Computed values

Formula; Space group; Case; Theory; Mean density of states in a window of roughly ±0.2 eV centred on EF [states/eV per atom]; Spin polarization near the Fermi level [%]; Highest spin magnetic moment among all atomic sites [μ_B]
Ni3In; Pm-3m; +1.8% shear strain between [110] and [001]; HISS; 0.204; 13.51; 0.854